| formula | symmetry | functional | average electron effective mass [m_e] |
|---|---|---|---|
| Al2MgO4 | R3m | r²SCAN | 0.46 |
| OsTiCaO6 | C2 | r²SCAN | 13.00 |
| Cu2Na3O4 | P2_1/c | r²SCAN | 1.20 |
| VTiO4 | Pmn2_1 | r2SCAN+U | 1.80 |
| K2SbCl3F2 | P2_12_12_1 | r²SCAN | 2.90 |
| Pb2OClF | Cmme | r²SCAN | 0.39 |
| Li4Ni3SnO8 | C2/m | r2SCAN+U | 3.20 |
| CuLa2CsS4 | Cmcm | r2SCAN+rVV10 | 0.77 |
| In2NpCl8 | C2/m | r2SCAN+rVV10 | 34.00 |
| Mo3TlRb2F12 | C2/m | r2SCAN+U | 1.60 |
| OsCs2Cl6 | Fm-3m | r2SCAN+rVV10 | 7.50 |
| InLaSe2 | R-3m | r2SCAN+rVV10 | 1.00 |
| MgAg2CaCl6 | R3 | r²SCAN | 0.41 |
| LiH2PO2 | C2/m | r2SCAN+rVV10 | 0.96 |
| Nd2LiFrO4 | Cmcm | r²SCAN | 0.64 |
| anglesite (PbSO4) | - | r²SCAN | 0.82 |